The V_Os–N complex in OsAl (space group #221) (2 Al and 3 Os around the N atom, energy to form the vacancy counted, N2 gas as the N source, removed Os placed in a pure Os reservoir) was studied in PBEsol on rescaled r²SCAN geometries (remark: not checked against measurements), where its solution energy E_sol excluding zero-point energy equals 1.74 eV and its solution energy with zero-point vibrational energy (ZPVE) evaluated at the r2SCAN level equals 1.78 eV.
Within r²SCAN, Li_Ta in TaSi2 (tantalum disilicide) (space group #180) (remark: not checked against measurements) is found to have a solution energy of Li relative to bulk Li and bulk Ta of 2.29 eV.
an Al atom inserted into amorphous Ti42C17N41 (geometry-optimized from the largest cavities, site average) was studied in RPBE on r²SCAN geometries (remark: not checked against measurements; a learned potential made the glass), where its formation energy in the Al-rich limit (bulk Al reference) equals -0.57 eV.
La_Si in WSi2 (tungsten silicide) (space group #139) (Δμi ≤ 0 and vacancy E_f ≥ 0 as the only bounds on the rich limits, no limits from other compounds) was studied in PBEsol on r²SCAN geometries (remark: not checked against measurements; may not be converged with the cell's size), where its heat of solution of bulk lanthanum at the W-rich limit equals 4.95 eV and its heat of solution of bulk lanthanum at the Si-rich limit equals 5.62 eV.
One NH3 molecule in a-SiBCN (8 at.% H, Si28B24N54C8H10 supercell) (min.-energy site, 1 cell, d(center–nearest atom) = 1.88 Å in pristine glass, min. contact d(N···B) = 1.57 Å) was studied in PBE0-D3(BJ) on r²SCAN+rVV10 geometries (remark: not checked against measurements; the glass is a bond-switching model; for the intact gas, which may also react with the glass), where its ΔE_sol (free gas → dissolved state, negative if exothermic) equals -1.44 eV.
Within r²SCAN+rVV10, one N2 molecule in silicon oxycarbide (amorphous, 9 at% C, 0 at% H, model formula Si42C10O64) (min.-energy site, 1 cell, d(center–nearest atom) = 3.24 Å in pristine glass, min. contact d(N···O) = 3.20 Å) (remark: not checked against measurements; the glass is a bond-switching model; for the intact gas, which may also react with the glass) is found to have a ΔE_sol (free gas → dissolved state, negative if exothermic) of -0.29 eV and a zero-point energy correction to the solution energy of 0.02 eV.
Al_C in Mo2C (molybdenum hemicarbide) (space group #60) (Δμi ≤ 0 and vacancy E_f ≥ 0 as the only bounds on the rich limits, no limits from other compounds) was studied in RPBE on r²SCAN geometries (remark: not checked against measurements), where its heat of solution of bulk aluminum at the Mo-rich limit equals 4.26 eV and its heat of solution of bulk aluminum at the C-rich limit equals 4.80 eV.
Interstitial O in CuAl2 (space group I4/mcm) (most stable site, O next to 4 Al, O taken from O2 gas) was studied in PBEsol on rescaled r²SCAN geometries (remark: not checked against measurements), where its solution energy E_sol excluding zero-point energy equals -3.75 eV and its solution energy with zero-point vibrational energy (ZPVE) evaluated at the r2SCAN level equals -3.72 eV.